Calculations on C9H7NO (space group P21/c, #14) with r²SCAN+rVV10 yield a theoretical min. direct gap of 3.00 eV. With DFT (r2SCAN), we obtain for RbEuMo2O8 (space group P4/nnc, #126) a theoretical min. direct gap of 0.59 eV. With hybrid DFT (HSE06), we obtain for C7H11MnN2O4P (space group P21, #4) a theoretical min. direct gap of 3.27 eV. With hybrid DFT (HSE06), we obtain for Sr2TmTaO6 (space group P21/c, #14) (remark: 4f levels left out) a theoretical min. direct gap of 5.56 eV, a theoretical band gap with SOC of 5.41 eV and a theoretical spin-orbit-corrected direct band-gap energy of 5.45 eV.